We ran r2SCAN on sodium aluminate (#122) (fixed NaGaO2 cell) (remark: without LO-TO splitting) and found that its maximum zone-center phonon frequency (no LO-TO splitting) is 787 cm^-1.
When ScAgPb (#216) is calculated with WC, the DOS near E_F (about ±0.2 eV) is 0.170 states/eV per atom and the avg. Fermi velocity v_F is 3.546 10⁵ m/s.